First-principles data

formula	space group	system	theory	result
stannite-type CCdTS	-	uniaxial strain ∥ [100]: -0.5%	MS0	strain energy 0.139 meV atom⁻¹; longitudinal stress in uniaxial tension (+) or compression (−) -0.239 GPa
CsSrCO3F	P-6m2	ε_biax = -3% in the (11-20) plane, all other strains zero	PET-OMat-S (machine-learned potential)	strain energy 11.19 meV atom⁻¹; mean in-plane stress σ∥ (positive = tensile) -3.578 GPa
SmIr3B	Pm-3m	(001) plane strained biaxially by +1.5%	PET-OMat-S (machine-learned potential)	strain energy 8.580 meV atom⁻¹; mean in-plane stress σ∥ (positive = tensile) 5.760 GPa
α-TeVO4	-	(100) plane strained biaxially by +0.5%	PET-OMat-S+D3(BJ) (machine-learned potential)	strain energy 0.336 meV atom⁻¹; mean in-plane stress σ∥ (positive = tensile) 0.865 GPa
KBe2BO3F2	R-3c	sheared by +2.25% between the [11-20] and [0001] axes	GGA-PBEsol	strain energy 0.367 meV atom⁻¹; shear stress component 0.443 GPa
Cs3RbOI2	Immm	+1% biaxial strain in the (001) plane	LDA	strain energy 0.780 meV atom⁻¹; mean in-plane stress σ∥ (positive = tensile) 0.333 GPa
KPF6	R-3	+3.6% shear strain between [0001] and [11-20]	r²SCAN	strain energy 0.465 meV atom⁻¹; shear stress component 0.300 GPa
Bi2O2Se (bismuth oxyselenide)	I4/mmm	uniaxial strain ∥ [100]: -1.5%	PET-MAD-S 1.6 (machine-learned potential)	strain energy 1.643 meV atom⁻¹; longitudinal stress in uniaxial tension (+) or compression (−) -1.900 GPa
HfPdCu	I4mm	ε_biax = -1.5% in the (110) plane, all other strains zero	SevenNet-l3i5 (machine-learned potential)	strain energy 8.921 meV atom⁻¹; mean in-plane stress σ∥ (positive = tensile) -6.292 GPa
B2 cobalt monosilicide	-	uniaxial strain ∥ [111]: +0.5%	PET-OMat-S (machine-learned potential)	strain energy 0.156 meV atom⁻¹; longitudinal stress in uniaxial tension (+) or compression (−) 0.965 GPa
Ti5Ta	P-62m	uniaxial strain ∥ [0001]: -1.2%	EAM (force field)	strain energy 1.492 meV atom⁻¹; longitudinal stress in uniaxial tension (+) or compression (−) -2.106 GPa
SiO2 (silicon dioxide)	P1	uniaxial [100] strain of +2%, laterally clamped	Tersoff (force field)	strain energy 3.429 meV atom⁻¹; longitudinal stress in uniaxial tension (+) or compression (−) 2.160 GPa
Hf3PtS2Se6	P2/m	uniaxial strain ∥ [010]: +1%	PET-OMat-S+D3(BJ) (machine-learned potential)	strain energy 0.852 meV atom⁻¹; longitudinal stress in uniaxial tension (+) or compression (−) 1.198 GPa
Ni3Si4	C2/m	(010) plane strained biaxially by -1.2%	GGA-PBEsol	strain energy 3.472 meV atom⁻¹; mean in-plane stress σ∥ (positive = tensile) -3.804 GPa
In2TeSe	Fmmm	(010) plane strained biaxially by -2.25%	MACE-MPA-0 (machine-learned potential)	strain energy 5.932 meV atom⁻¹; mean in-plane stress σ∥ (positive = tensile) -1.362 GPa
Rb2LiAuH6	I4/mmm	uniaxial strain ∥ [100]: +0.5%	GGA-PBEsol	strain energy 0.010 meV atom⁻¹; longitudinal stress in uniaxial tension (+) or compression (−) 0.142 GPa